{"formula": "Sn_3/ZnO(101̄0) (wurtzite, bare surface)", "case": "minimum-energy configuration found, non-reacted with the surface", "xc": "rev-vdW-DF2", "remark": "the same calculation in r2SCAN+rVV10 missed its lab check; rests on an intact structure that is metastable against reacting with the surface", "Eb = [n E_adatom/slab − E_cluster/slab − (n − 1) E_slab]/n [eV]": 0.64, "energy cost of splitting off one atom as an isolated adatom [eV]": 1.19}
{"formula": "capacitor at V = 0 (film: wurtzite Al₀.₈₆B₀.₁₄N (0001), both electrodes: CoSi₂ (111) with Si termination)", "case": "8 cation planes, ordered alloy with zigzag minority-cation chains, fluorite CoSi₂ in-plane strained to the film, abrupt interfaces and one domain", "xc": "r2SCAN+rVV10", "remark": "not checked against measurements; the electrode is strained by up to 7.1%; an electrode reconstructed", "normal component of the electric field within the film (negative if directed against the polarisation) [MV/cm]": 1.7}
{"formula": "amorphous InGaZnO4 (cooled at 270 K/ps)", "case": "Zn atom (bonded to 4 O; 3.86 Å from the defect) at an O vacancy holding one H (charge -1; as H on metal; the missing O was bonded to 1 In, 1 Ga and 2 Zn; nearest metals Ga at 1.7 Å, Zn at 1.9 Å, In at 2.1 Å, Zn at 2.2 Å and Zn at 3.4 Å)", "xc": "HSE06 on r2SCAN geometries", "remark": "such values missed their lab check; a learned potential made the glass; metals trap two of the electrons, and in HSE06 such forms are almost never as stable as charge +1", "⁶⁷Zn quadrupolar coupling constant C_Q [MHz]": 26.0}
{"formula": "hydroxylated (0001) surface of α-Al₂O₃ with a bridging OH density of 15.3 nm⁻²", "case": "reaction (O)2AlEt* + H2O → (O)2Al(OH)* + C2H6 (co-reactant's ligand exchange; following O-H* + AlEt3 → O-AlEt2* + C2H6 and then O-H* + O-AlEt2* → (O)2AlEt* + C2H6; the grafted Al is bonded to two O and one OH of the surface), A = 1.37 nm² per surface cell", "xc": "HSE06-D3(BJ)//r2SCAN+rVV10", "remark": "not checked against measurements", "adsorption energy before reaction (negative if bound) [eV]": -0.63, "E(separated products) − E(separated reactants) [eV]": -1.45, "E_rxn with the gaseous product still adsorbed, relative to the separated reactants [eV]": -1.74, "desorption energy E_des (gaseous product) [eV]": 0.29}
{"formula": "Ti₂AlC", "sg": "#194", "case": "Mₙ₊₁AXₙ structure, (0001) plane sheared along [21̄1̄0], remaining stresses relaxed to zero", "xc": "RPBE", "true shear stress τ at γ = 1.4% [GPa]": 1.48, "true shear stress τ at γ = 3.5% [GPa]": 3.61, "true shear stress τ at γ = 7% [GPa]": 6.74, "true shear stress τ at γ = 10.5% [GPa]": 8.95, "true shear stress τ at γ = 12.2% [GPa]": 9.60, "true shear stress τ at γ = 14% [GPa]": 9.87}
{"formula": "amorphous In-Ga oxide (In:Ga = 2:1)", "case": "O atom (bonded to 3 In and 1 Ga; to 3 In without the defect; 2.63 Å from the defect) at interstitial H (charge -1; as H on metal; nearest metals In at 1.8 Å, In at 2.0 Å, Ga at 2.7 Å, In at 3.5 Å and In at 3.6 Å)", "xc": "HSE06 on r2SCAN geometries", "remark": "such values missed their lab check; a learned potential made the glass; usually not the lowest form at this charge; includes a lasting rearrangement of the glass", "nuclear quadrupole coupling constant C_Q of ¹⁷O [MHz]": 2.67}
{"formula": "Zn(C₂H₅)Cl* → ZnCl* + C₂H₅* on Ir(111)", "xc": "rev-vdW-DF2", "remark": "this method missed its lab check", "ETS relative to the gas-phase reactant [eV]": -1.28}
{"formula": "the reaction WCl6(g) + 2 NH3(g) → W(s) + N2(g) + 6 HCl(g)", "xc": "RPBE//rev-vdW-DF2", "remark": "this method missed its lab check, putting depositions too far uphill", "electronic reaction energy ΔEr [eV]": 2.36, "thermodynamic driving force as ΔG of reaction at 200 °C, each gas at 1 bar [eV]": -0.92, "thermodynamic driving force as ΔG of reaction at 300 °C, each gas at 1 bar [eV]": -1.47, "thermodynamic driving force as ΔG of reaction at 400 °C, each gas at 1 bar [eV]": -2.03}
{"formula": "Cl-covered Si(100)-p(2×1) with all dimers doubly occupied (one Cl per dimer Si)", "case": "C atom (in C4H12O4Ti; bonded to 3 H and O; one of 4 alike) of reacted Ti(OMe)4 (turned into C4H12ClO4Ti (with Cl from the slab, on Si)), θ = 0.85 nm⁻²", "xc": "r2SCAN+rVV10", "remark": "other products may be lower", "minimum bond distance r_min(C–H) [Å]": 1.09, "max. C-H bond distance [Å]": 1.10, "carbon–oxygen bond length [Å]": 1.40, "height above the topmost non-hydrogen atom of the adsorbate-free surface [Å]": 2.9}
{"formula": "SiH2Cl adsorbed on Ru/Si-terminated CsCl-type RuSi(110) precovered with 3.1 PF3 per nm²", "case": "in-plane cell area 0.97 nm²", "xc": "RPBE//rev-vdW-DF2", "remark": "the same calculation in rev-vdW-DF2 missed its lab check on clean surfaces", "ΔEf (vs. SiH₄(g), HCl(g), H₂(g)) [eV]": -1.07, "ΔE_ads relative to the clean surface (positive = weaker adsorption) [eV]": 0.44}
{"formula": "vacancy-compensated Sr-doped Pca2₁ HfO₂, Sr on 6.25% of cation sites and vacancies on 3.12% of O sites", "case": "in-plane cell vectors of the polar phase's (001) plane scaled by +2% biaxial strain, own orientation of lowest energy, one special quasi-random Hf₃₀Sr₂O₆₂ cell", "xc": "DFT-LDA", "remark": "not checked against measurements", "minimum pseudocubic lattice parameter [Å]": 4.928, "intermediate-length cell edge in the pseudocubic setting [Å]": 5.081, "longest pseudocubic lattice parameter [Å]": 5.311}
{"formula": "α-cristobalite SiO2(101) with 4.9 single silanols per nm²", "case": "band of the Si-O stretch of O bonded to Hf and Si (one mode per cell) at the reacting site after the step Hf-O-H* + GaMe3 → Hf-O-GaMe2* + CH4 (earlier: HfCl4 binds at O-H and loses Cl as HCl, then H2O replaces the grafted group's Cl with OH, releasing HCl (three times)), 1.6 nm² cell", "xc": "r2SCAN+rVV10", "remark": "the product may have lower forms", "mean length of the bonds involved in the stretch [Å]": 1.611, "bond-parallel Cartesian force constant k∥ between the two bonded atoms [eV/Å²]": 26.1, "share of the assigned vibration in the band [%]": 47}
{"formula": "gas-phase Al(C₂H₅)₂(CH₃)···Zn(C₂H₅)₂ adduct formed prior to ligand exchange to Al(C₂H₅)₃ and Zn(C₂H₅)(CH₃)", "case": "multiplicity: singlet", "xc": "ωB97X-D3(BJ)", "entropy with respect to the infinitely separated reactants (298 K, 1 bar) [J/(mol K)]": -193.6, "sum of Hirshfeld charges on the atoms of the first reactant [e]": -0.17}
{"formula": "Ti₂AlN", "sg": "#194", "case": "interstitial B diffusion, highest-D direction, (001) in-plane, exposed to B₂H₆ and H₂ each at 1 bar, Henrian behavior and no compound precipitation assumed", "xc": "PBEsol + harmonic transition-state theory on rescaled r2SCAN geometries and vibrations", "remark": "not checked against measurements; beyond the dilute limit, so only a formal value", "log₁₀[Φ/(atoms m⁻¹ s⁻¹)] at 400 °C": 12.8, "log₁₀[Φ/(atoms m⁻¹ s⁻¹)] at 800 °C": 18.3}
{"formula": "gas-phase ion-pair formation e⁻ + Ni(dmae)2 → Ni(dmae)⁻ + dmae⁺ (rearranged) + e⁻", "case": "dmae: 2-dimethylaminoethoxo", "xc": "PBE0-D3(BJ)//ωB97X-D3(BJ)", "remark": "not checked against measurements; a ground state's spin is unsure", "thermodynamic threshold (T = 0 K) [eV]": 8.72}
{"formula": "polar orthorhombic hafnium(IV) oxide", "sg": "#29", "case": "Ti(Hf)–Hᵢ pair, global-minimum configuration found for each charge state", "xc": "DD-r2SCAN", "remark": "not checked against measurements", "Ω_rel for q = +1 with EF at the valence-band maximum [Å³]": -3.4, "relaxation volume in charge state +1 with the Fermi level at the conduction band minimum [Å³]": -1.6, "change in formation energy per unit tensile biaxial strain in the (001) plane for charge state +1 with the Fermi level at the valence band maximum [meV/%]": 92, "slope of defect formation energy vs. tensile strain, uniaxial stress along [100], charge +1, Fermi level at the valence band edge [meV/%]": 2}
{"formula": "rutile germanium(IV) oxide", "sg": "#136", "case": "As(Ge)–Hᵢ pair, charge +1, spin 1/2, about C1 symmetry, nucleus: O with 2 Ge at 1.87 to 1.90 Å and 1 As at 1.97 Å, 1.97 Å from the atom with the most spin", "xc": "r2SCAN on HSE06 geometries", "remark": "this charge is never the stable one", "nuclear quadrupole coupling constant of ¹⁷O [MHz]": 7.99, "atomic spin population (Voronoi partitioning) [electrons]": 0.080}
{"formula": "wet-etch reaction in which HF in water breaks the Si-Si bond of silicon modeled as a Si(OH)₃-Si(SiH₃)₃ cluster", "case": "3 added explicit waters, c(etchant) = 1 mol/L, along the associative path", "xc": "r2SCAN-D4/SMD//B3LYP-D4", "remark": "this method missed its lab check", "largest free energy barrier at 25 °C measured from the reactants or any preceding minimum [kJ/mol]": 49.1, "log10 of the pseudo-first-order Eyring rate constant per bond in s⁻¹ at 25 °C and 1 mol/L etchant": 4.2}
{"formula": "gaseous AgI", "case": "name: silver monoiodide", "xc": "binary-encounter-Bethe (BEB) theory on G0W0 levels//ωB97X-D3(BJ)", "remark": "not checked against measurements", "total EI cross section (10 eV) [Å²]": 0.676, "total EI cross section (12 eV) [Å²]": 2.05, "total EI cross section (15 eV) [Å²]": 4.02, "total EI cross section (20 eV) [Å²]": 6.73, "total EI cross section (30 eV) [Å²]": 9.87, "total EI cross section (50 eV) [Å²]": 11.7}
{"formula": "Si₃Ge (space group P-4m2) in which B replaces 0.521% of the Si atoms (1.9×10²⁰ cm⁻³)", "case": "ordered alloy, periodic neutral doping, site next to 4 Si atoms, host r2SCAN lattice (no dopant-induced strain), site symmetry -42m, without spin-orbit coupling", "xc": "r2SCAN meta-GGA", "remark": "not checked against measurements; another form is close in energy, and other methods may prefer it", "VBM energy of the doped crystal relative to the pristine VBM, after alignment at the host cores [eV]": 0.026, "VBM spectral weight [%]": 99, "boron character of the valence band edge [%]": 0.8, "ΔEC on doping (host-core aligned) [eV]": 0.008, "fraction of spectral weight preserved at the conduction band edge [%]": 100, "CBM weight on B [%]": 0.0}
{"formula": "Pca21 Al:ZrO₂ (6.25% Al on the cation sublattice, 1.56% compensating V_O on the O sublattice, dopants filling adjacent (001) cation planes in sequence)", "case": "zero stress, Zr₃₀Al₂O₆₃ supercell, homogeneous switching via Pbcm with O atoms crossing the cation planes", "xc": "r2SCAN+rVV10", "remark": "this method missed its lab check; real films switch at far lower fields", "intrinsic Ec from the steepest slope of the path (forward) [MV/cm]": 10.2, "intrinsic Ec from the steepest slope of the path (backward) [MV/cm]": 10.2}
{"formula": "gaseous GaCl2(NHtBu)", "case": "name: (tert-butylamido)dichlorogallium", "xc": "G0W0@ωB97X-D3(BJ)//ωB97X-D3(BJ)", "electron binding energy of occupied level 1, numbered downward from the highest with degenerate levels taken together [eV]": 9.4}
{"formula": "amorphous form of In₂O₃", "case": "O atom (bonded to 4 In; 2.92 Å from the defect) at interstitial H (charge -1; as a hydroxyl; nearest metals In at 2.4 Å, In at 2.5 Å, In at 2.7 Å, In at 2.9 Å and In at 2.9 Å)", "xc": "LAK on r2SCAN geometries", "remark": "such values missed their lab check; a learned potential made the glass; it may ionize in a larger cell; metals trap two of the electrons, and in HSE06 such forms are almost never as stable as charge +1; includes a lasting rearrangement of the glass", "nuclear quadrupole coupling constant C_Q of ¹⁷O [MHz]": -1.08}
{"formula": "β-gallium sesquioxide", "case": "Ir(Ga), Ga site, CN = 6 (O), d_avg = 2.00 Å, M = 1 μB (q = +1), 0 μB (q = 0)", "xc": "HISS", "remark": "such values missed their lab check", "luminescence band width at 0 K for capture of an electron by the defect with charge +1 [eV]": 0.55}